## amorphous phase of In-Ga-Zn-O with 2:1:1 cation stoichiometry, O atom (bonded to 1 In, 1 Ga and 1 Zn; 2.90 Å from the defect) at an O vacancy holding one H (charge +1; as H on metal; the missing O was bonded to 1 In and 2 Ga; nearest metals In at 1.9 Å, Ga at 2.4 Å, Ga at 2.7 Å, Zn at 3.2 Å and Zn at 3.3 Å)
HSE06 on r2SCAN geometries results
remark: such values missed their lab check; a learned potential made the glass
C_Q(¹⁷O): 4.84 MHz

## melt-quenched amorphous InGaZnO4 (quench rate 270 K/ps), O atom (neighbours Ga at 1.82 Å (which has 4 O), Ga at 1.86 Å (4 O), Zn at 1.98 Å (5 O); 3.28 Å from the defect) at an O vacancy (charge 0; the missing O was bonded to 2 In and 2 Zn; nearest metals In at 1.4 Å, Zn at 2.0 Å, Zn at 2.0 Å, Zn at 3.3 Å and Ga at 3.3 Å)
HSE06 on r2SCAN geometries results
remark: such values missed their lab check; a learned potential made the glass; the structure isn't a minimum in HSE06; includes a lasting rearrangement of the glass
C_Q(¹⁷O): 4.76 MHz
EFG asymmetry parameter η: 0.66

## amorphous phase of In-Ga-Zn-O with 4:1:1 cation stoichiometry, O atom (bonded to 2 In and 1 Ga; 3.63 Å from the defect) at an O vacancy holding two H (charge 0; as two H on metals; the missing O was bonded to 4 In; nearest metals In at 2.2 Å, In at 2.2 Å, In at 2.2 Å, In at 2.3 Å and In at 3.7 Å)
HSE06 on r2SCAN geometries results
remark: such values missed their lab check; a learned potential made the glass; includes a lasting rearrangement of the glass
C_Q(¹⁷O): 5.43 MHz

## amorphous phase of In-Ga-Zn-O with 1:3:2 cation stoichiometry, O atom (bonded to 3 Ga at 1.86 to 1.99 Å), defect-free, quenched sample 3
r2SCAN results
remark: such values missed their lab check; a learned potential made the glass
C_Q(¹⁷O): 4.69 MHz
EFG asymmetry parameter η: 0.10

## amorphous phase of In-Ga-Zn-O with 2:2:1 cation stoichiometry, O atom (bonded to 1 In and 2 Ga; 3.76 Å from the defect) at interstitial H (charge -1; as a hydroxyl; nearest metals Zn at 2.5 Å, In at 2.7 Å, Zn at 2.7 Å, In at 3.0 Å and Ga at 3.1 Å)
LAK on r2SCAN geometries results
remark: such values missed their lab check; a learned potential made the glass; metals trap two of the electrons, and in HSE06 such forms are almost never as stable as charge +1
C_Q(¹⁷O): 4.69 MHz

## amorphous Ga-Zn oxide (Ga:Zn = 2:1), O atom (bonded to 2 Ga and 2 Zn; 3.95 Å from the defect) at interstitial H (charge -1; as a hydroxyl; nearest metals Ga at 2.4 Å, Ga at 2.4 Å, Ga at 2.5 Å, Ga at 2.5 Å and Ga at 2.6 Å)
HSE06 on r2SCAN geometries results
remark: such values missed their lab check; a learned potential made the glass; metals trap two of the electrons, and in HSE06 such forms are almost never as stable as charge +1
C_Q(¹⁷O): 1.59 MHz

## In-Zn-O in the amorphous phase (In:Zn at. ratio 2:1), O atom (bonded to 3 In at 2.14 to 2.18 Å), defect-free, quenched sample 2
LAK on r2SCAN geometries results
remark: such values missed their lab check; a learned potential made the glass
C_Q(¹⁷O): 2.88 MHz

## amorphous phase of In-Ga-Zn-O with 1:1:2 cation stoichiometry, O atom (of a hydroxyl; neighbours Zn at 2.03 Å (which has 5 O), Zn at 2.07 Å (4 O), In at 2.48 Å (6 O); H at 0.970 Å; 0.97 Å from the defect) at interstitial H (charge -1; as a hydroxyl; nearest metals Zn at 2.4 Å, Zn at 2.5 Å, Zn at 2.6 Å, In at 2.8 Å and Zn at 3.1 Å)
HSE06 on r2SCAN geometries results
remark: such values missed their lab check; a learned potential made the glass; it may ionize in a larger cell; metals trap two of the electrons, and in HSE06 such forms are almost never as stable as charge +1
C_Q(¹⁷O): -6.33 MHz
EFG asymmetry parameter η: 0.39

## amorphous In-Ga oxide (In:Ga = 1:2), O atom (bonded to 3 Ga; 3.10 Å from the defect) at interstitial H (charge +1; as a hydroxyl; nearest metals Ga at 2.5 Å, Ga at 2.6 Å, In at 2.7 Å, Ga at 2.7 Å and In at 2.9 Å)
r2SCAN results
remark: such values missed their lab check; a learned potential made the glass; includes a lasting rearrangement of the glass
C_Q(¹⁷O): 5.77 MHz
EFG asymmetry parameter η: 0.56

## amorphous phase of In-Ga-Zn-O with 1:4:1 cation stoichiometry, O atom (bonded to 1 In and 2 Ga; 2.88 Å from the defect) at an O vacancy holding one H (charge +1; as H on metal; the missing O was bonded to 1 In and 2 Ga; nearest metals Ga at 1.9 Å, In at 2.5 Å, Ga at 2.9 Å, Ga at 2.9 Å and Ga at 3.3 Å)
HSE06 on r2SCAN geometries results
remark: such values missed their lab check; a learned potential made the glass
C_Q(¹⁷O): 5.47 MHz

## amorphous In-Ga-Zn oxide (In:Ga:Zn = 1:3:6), O atom (bonded to 2 Ga and 1 Zn at 1.84 to 1.94 Å), defect-free, quenched sample 3
r2SCAN with semicore states results
remark: such values missed their lab check; a learned potential made the glass
C_Q(¹⁷O): 5.59 MHz

## amorphous phase of In-Ga-Zn-O with 3:1:2 cation stoichiometry, O atom (bonded to 3 In and 1 Zn at 1.98 to 2.23 Å), defect-free, quenched sample 2
LAK on r2SCAN geometries results
remark: such values missed their lab check; a learned potential made the glass
C_Q(¹⁷O): 1.19 MHz

## amorphous phase of In-Ga-Zn-O with 3:2:1 cation stoichiometry, O atom (bonded to 2 In and 1 Ga at 1.78 to 2.30 Å), defect-free, quenched sample 2
LAK on r2SCAN geometries results
remark: such values missed their lab check; a learned potential made the glass
C_Q(¹⁷O): 4.43 MHz

## amorphous phase of In-Ga-Zn-O with 5:1:6 cation stoichiometry, O atom (bonded to 1 In and 3 Zn at 1.93 to 2.19 Å), defect-free, quenched sample 1
r2SCAN with semicore states results
remark: such values missed their lab check; a learned potential made the glass
C_Q(¹⁷O): -2.41 MHz

## non-crystalline In2O3, O atom (bonded to 3 In at 2.08 to 2.14 Å), defect-free, quenched sample 2
r2SCAN results
remark: such values missed their lab check; a learned potential made the glass
C_Q(¹⁷O): 5.53 MHz
EFG asymmetry parameter η: 0.05

## Ga-Zn-O in the amorphous phase (Ga:Zn at. ratio 1:1), O atom (bonded to 2 Ga and 2 Zn at 1.85 to 2.12 Å), defect-free, quenched sample 2
r2SCAN results
remark: such values missed their lab check; a learned potential made the glass
C_Q(¹⁷O): 2.25 MHz
EFG asymmetry parameter η: 0.61